PbZrO3 (Amm2) (under biaxial strain of -3% in the (001) plane) was studied in PET-OMat-S (machine-learned potential), where its strain energy equals 21.50 meV atom⁻¹ and its mean in-plane normal stress in the tension-positive convention equals -7.870 GPa.